{"compound": "Rh2P (dirhodium phosphide)", "space_group": "Fm-3m, no. 225", "system": "(110)-oriented surface", "method": "DFT (PBE)", "electron work function [eV]": 4.78}
{"compound": "WGe2 (tungsten digermanide)", "space_group": "I4/mmm, no. 139", "system": "(103)-oriented surface", "method": "r2SCAN+rVV10", "electron work function [eV]": 4.51}